Computed values

PbSnO2 in P4mm, ultrathin sheet, layer count 3 by rev-vdW-DF2 → mean distance to the nearest neighbour 2.277 Å, height between the outermost atoms 12.55 Å, mean spacing of the layers 5.081 Å
rock-salt scandium phosphide, (001) slab, 10.5 Å thick film by PBEsol → mean distance to the nearest neighbour 2.591 Å, distance between the film's outermost nuclei 8.045 Å, shortest distance between two atoms 2.553 Å
ordered PbS0.5Se0.5 in P4/nmm, (100) slab, 4.3 Å thick film by PBEsol → mean distance to the nearest neighbour 2.757 Å, distance between the film's outermost nuclei 2.134 Å, shortest distance between two atoms 2.707 Å
HfZr2Ni3Al3 in Amm2, (010) slab, 17.8 Å thick film by PBE → mean distance to the nearest neighbour 2.563 Å, distance between the film's outermost nuclei 16.46 Å, shortest distance between two atoms 2.446 Å
chlorargyrite (silver chloride), (001) slab, 16.8 Å thick film by PBE → mean distance to the nearest neighbour 2.787 Å, distance between the film's outermost nuclei 14.21 Å, shortest distance between two atoms 2.755 Å
Fe2CoAu in Pmmm, (110) slab, 8.7 Å thick film by PBE → mean distance to the nearest neighbour 2.491 Å, distance between the film's outermost nuclei 6.943 Å, shortest distance between two atoms 2.385 Å
ordered Mg0.5Cd0.5S0.5Se0.5 in P3m1, (11-20) slab, 4.2 Å thick film by PBEsol → mean distance to the nearest neighbour 2.430 Å, distance between the film's outermost nuclei 2.564 Å, shortest distance between two atoms 2.383 Å
AlInO3 in P6_3/mmc, (10-10) slab, 8.5 Å thick film by r2SCAN → mean distance to the nearest neighbour 1.902 Å, distance between the film's outermost nuclei 7.652 Å, shortest distance between two atoms 1.748 Å
TiGeSb in P4/nmm, (100) slab, 9.2 Å thick film by PBEsol → mean distance to the nearest neighbour 2.697 Å, distance between the film's outermost nuclei 7.451 Å, shortest distance between two atoms 2.598 Å
niobium disulfide in P6_3/mmc, ultrathin sheet, layer count 3 by PBE+D3(BJ) → mean distance to the nearest neighbour 2.468 Å, height between the outermost atoms 14.74 Å, mean spacing of the layers 5.798 Å
Li2TiO3 in Immm, (010) surface, 5.9 Å film by PBEsol → mean distance to the nearest neighbour 1.920 Å, distance between the film's outermost nuclei 4.232 Å, shortest distance between two atoms 1.854 Å
CSi3 in R3m, (11-20) slab, 8.5 Å thick film by PBEsol → mean distance to the nearest neighbour 1.995 Å, distance between the film's outermost nuclei 7.998 Å, shortest distance between two atoms 1.823 Å
rock-salt titanium carbide in Fm-3m, (110) slab, 7.7 Å thick film by PBE → mean distance to the nearest neighbour 2.112 Å, distance between the film's outermost nuclei 6.135 Å, shortest distance between two atoms 2.044 Å
L12-ordered Fe3Pt, (111) slab, 6.5 Å thick film by PBE → mean distance to the nearest neighbour 2.620 Å, distance between the film's outermost nuclei 4.342 Å, shortest distance between two atoms 2.605 Å
ordered Sn0.5Ge0.5Bi2Te4 in C2/m, ultrathin sheet, layer count 2 by rVV10 → mean distance to the nearest neighbour 3.101 Å, height between the outermost atoms 25.40 Å, mean spacing of the layers 14.08 Å
zirconium ditelluride in P-3m1, ultrathin sheet, layer count 3 by PBE+D3(BJ) → mean distance to the nearest neighbour 2.884 Å, height between the outermost atoms 16.81 Å, mean spacing of the layers 6.571 Å
NiFe in P-6m2, (11-20) slab, 4.9 Å thick film by PBEsol → mean distance to the nearest neighbour 2.398 Å, distance between the film's outermost nuclei 3.650 Å, shortest distance between two atoms 2.387 Å
AlBN2, sheet by PBEsol → mean distance to the nearest neighbour 1.535 Å, height between the outermost atoms 0.000 Å, mean distance from B to its 3 nearest neighbours 1.506 Å, mean distance from Al to its 3 nearest neighbours 1.764 Å
PtSn2, slab model of the (111) surface, ≈11 Å thick, Sn → Ag substitution at the outermost Sn sites by PBEsol → mean distance to the nearest neighbour 2.667 Å, height between the outermost atoms 8.327 Å, distance from a replaced site to the nearest atom of the rest of the film 2.729 Å
HfMoN2 in P-6m2, (11-20) surface, 8.8 Å film by r2SCAN → mean distance to the nearest neighbour 2.119 Å, distance between the film's outermost nuclei 7.547 Å, shortest distance between two atoms 2.017 Å
HfTaNbC3 in Imm2, (010) slab, 9.0 Å thick film by PBEsol → mean distance to the nearest neighbour 2.160 Å, distance between the film's outermost nuclei 6.800 Å, shortest distance between two atoms 2.056 Å
Sc2Co in I4/mcm, (101) slab, 4.2 Å thick film by PBE → mean distance to the nearest neighbour 2.426 Å, distance between the film's outermost nuclei 2.663 Å, shortest distance between two atoms 2.372 Å
L11 PtPd, (11-20) slab, 9.8 Å thick film by PBE → mean distance to the nearest neighbour 2.708 Å, distance between the film's outermost nuclei 8.361 Å, shortest distance between two atoms 2.655 Å
TiPtSi in Pnma, (010) surface, 3.8 Å film by PBE → mean distance to the nearest neighbour 2.519 Å, distance between the film's outermost nuclei 2.429 Å, shortest distance between two atoms 2.487 Å